DFT results

formula & symmetry & system & method & result & experimental value \\
\hline
Re2SSeTe2 & P3m1 & - & r2SCAN+rVV10 & calculated density 9.216 g/cm³; mean nearest-neighbour (NN) spacing 2.568 angstrom; cell length a 3.423 angstrom; length of lattice vector c 13.11 angstrom; mean distance between the rhenium site and the 6 closest atoms 2.579 angstrom & - \\
Ag$_4$Mg$_5$Ga & No. 123 & - & DFT-PBEsol & calculated density 5.768 g/cm³; mean nearest-neighbour (NN) spacing 2.848 angstrom; mean distance between the gallium site and the 14 closest atoms 3.109 angstrom & - \\
Cu3CS4 & I-42m & - & DFT-r2SCAN & calculated density 4.478 g/cm³; mean nearest-neighbour (NN) spacing 2.013 angstrom; cell length a 5.026 angstrom; length of lattice vector c 9.714 angstrom; mean distance between the carbon site and the 4 closest atoms 1.860 angstrom & - \\
In$_2$Al$_4$N$_5$As & No. 156 & - & DFT-r2SCAN & calculated density 4.861 g/cm³; mean nearest-neighbour (NN) spacing 1.960 angstrom; cell length a 3.370 angstrom; length of lattice vector c 16.76 angstrom; mean radius of the first coordination shell around the indium site 2.128 angstrom & - \\
Sc3PSe2 & C2/c & - & DFT-r2SCAN & calculated density 4.494 g/cm³; mean nearest-neighbour (NN) spacing 2.643 angstrom; cell length a 6.683 angstrom; lattice parameter b 11.48 angstrom; length of lattice vector c 6.628 angstrom; conventional unit cell angle β 109.8 degrees & - \\
Ru4SiGe & Pmn21 & - & DFT-r2SCAN & calculated density 10.45 g/cm³; mean nearest-neighbour (NN) spacing 2.468 angstrom; cell length a 4.050 angstrom; lattice parameter b 5.314 angstrom; length of lattice vector c 7.455 angstrom; mean distance between the ruthenium site and the 13 closest atoms 2.724 angstrom & - \\
Fe$_9$Al$_2$Ga & No. 15 & - & DFT-PBEsol & calculated density 7.633 g/cm³; mean nearest-neighbour (NN) spacing 2.447 angstrom; cell length a 6.937 angstrom; lattice parameter b 12.01 angstrom; length of lattice vector c 6.937 angstrom; conventional unit cell angle β 109.5 degrees & - \\
Co3Cu2Ni & C2/m & - & DFT-PBEsol & calculated density 9.309 g/cm³; mean nearest-neighbour (NN) spacing 2.453 angstrom; cell length a 8.337 angstrom; lattice parameter b 2.464 angstrom; length of lattice vector c 6.998 angstrom; conventional unit cell angle β 115.9 degrees & - \\
Sc2BiSb & P-6m2 & - & DFT-r2SCAN & calculated density 6.557 g/cm³; mean nearest-neighbour (NN) spacing 2.972 angstrom; cell length a 4.214 angstrom; length of lattice vector c 27.70 angstrom & - \\
InTlCl$_6$ & No. 148 & - & DFT-r2SCAN & calculated density 4.318 g/cm³; mean nearest-neighbour (NN) spacing 2.550 angstrom; cell length a 6.361 angstrom; length of lattice vector c 17.52 angstrom; mean distance between the chlorine site and the 2 closest atoms 2.582 angstrom & - \\
MgGeO$_3$ & No. 146 & R3 order with 62% unlike pairs & DFT-HSE06 & calculated density 4.981 g/cm³; mean nearest-neighbour (NN) spacing 1.889 angstrom; cell length a 4.983 angstrom; length of lattice vector c 26.96 angstrom & MgGeO3 (ilmenite, R-3): density 4.97 g/cm³ \\
Co$_6$Pt$_2$FeNi & No. 38 & - & DFT-PBEsol & calculated density 12.22 g/cm³; mean nearest-neighbour (NN) spacing 2.453 angstrom; cell length a 4.070 angstrom; lattice parameter b 2.577 angstrom; length of lattice vector c 22.25 angstrom; mean distance between the platinum site and the 12 closest atoms 2.669 angstrom & - \\
Fe$_3$CuSi$_4$ & No. 146 & - & DFT-r2SCAN & calculated density 6.439 g/cm³; mean nearest-neighbour (NN) spacing 2.283 angstrom; cell length a 6.272 angstrom; length of lattice vector c 7.797 angstrom; mean distance between the copper site and the 13 closest atoms 2.556 angstrom & - \\
CoAl2 & Fm-3m & - & DFT-r2SCAN & calculated density 4.252 g/cm³; mean nearest-neighbour (NN) spacing 2.428 angstrom; cell length a 5.608 angstrom; mean distance between the cobalt site and the 8 closest atoms 2.428 angstrom & - \\
WMoRuCo$_3$ & No. 160 & - & DFT-r2SCAN & calculated density 11.96 g/cm³; mean nearest-neighbour (NN) spacing 2.497 angstrom; cell length a 4.698 angstrom; length of lattice vector c 12.15 angstrom; mean distance between the tungsten site and the 16 closest atoms 2.839 angstrom & - \\
CdSc4Sb4Se & R3m & - & DFT-r2SCAN & calculated density 4.130 g/cm³; mean nearest-neighbour (NN) spacing 2.772 angstrom; cell length a 4.592 angstrom; length of lattice vector c 56.68 angstrom; mean distance between the scandium site and the 4 closest atoms 2.827 angstrom & - \\
half-Heusler TiPtGe & F-43m & -1.2% biaxial strain in the (110) plane & DFT-HSE06 & calculated density 10.20 g/cm³; mean nearest-neighbour (NN) spacing 2.545 angstrom; min. Ge–1NN distance 2.546 angstrom; maximum first-shell bond length around germanium 2.565 angstrom; strain along the (110) plane normal 0.990 % & - \\
PdHgIn$_4$ & No. 74 & - & DFT-r2SCAN & calculated density 8.727 g/cm³; mean nearest-neighbour (NN) spacing 2.787 angstrom; cell length a 9.404 angstrom; lattice parameter b 13.13 angstrom; length of lattice vector c 9.444 angstrom & - \\
Ti$_6$IrCu & No. 200 & - & DFT-r2SCAN & calculated density 7.247 g/cm³; mean nearest-neighbour (NN) spacing 2.570 angstrom; cell length a 4.992 angstrom; mean distance between the copper site and the 12 closest atoms 2.791 angstrom & - \\
AlInPSb & No. 6 & - & DFT-r2SCAN & calculated density 4.501 g/cm³; mean nearest-neighbour (NN) spacing 2.506 angstrom; cell length a 6.961 angstrom; lattice parameter b 4.232 angstrom; length of lattice vector c 7.378 angstrom; conventional unit cell angle β 90.86 degrees & - \\
BaLuCuS$_2$Te & No. 63 & - & DFT-PBEsol & calculated density 6.139 g/cm³; mean nearest-neighbour (NN) spacing 2.555 angstrom; cell length a 4.008 angstrom; lattice parameter b 14.34 angstrom; length of lattice vector c 10.69 angstrom; mean distance between the lutetium site and the 10 closest atoms 3.019 angstrom & - \\
CrAgTe$_4$ & No. 10 & - & DFT-PBEsol & calculated density 7.101 g/cm³; mean nearest-neighbour (NN) spacing 2.676 angstrom; cell length a 5.372 angstrom; lattice parameter b 4.037 angstrom; length of lattice vector c 7.229 angstrom; conventional unit cell angle β 90.79 degrees & - \\
NiPtZn$_{10}$ & No. 44 & - & DFT-r2SCAN & calculated density 9.281 g/cm³; mean nearest-neighbour (NN) spacing 2.602 angstrom; cell length a 8.148 angstrom; lattice parameter b 8.530 angstrom; length of lattice vector c 4.672 angstrom; mean distance between the platinum site and the 12 closest atoms 2.696 angstrom & - \\
Mg3Hg5S7Se & P3m1 & - & DFT-r2SCAN & calculated density 5.679 g/cm³; mean nearest-neighbour (NN) spacing 2.516 angstrom; cell length a 4.149 angstrom; length of lattice vector c 27.05 angstrom; mean distance between the magnesium site and the 4 closest atoms 2.483 angstrom & - \\